Computed values

Formula; Symmetry; System; Method; Theoretical band gap [eV]; expt.
Ba4TeS3; Pm-3m, no. 221; -; GW (G₀W₀@PBE); 2.92; -
AlBN2; P3m1, no. 156; ε_[1-100] = -2.25%, uniaxial; HSE06@PBE; 5.40; -
GaBP2; P3m1; -; WC; 0.22; -
CdCl2-type CdBr2; R-3m; +2.4% biaxial strain in the (0001) plane; HSE06@PBE; 3.59; unstrained CdBr2 (R-3m): band gap = 4.47 eV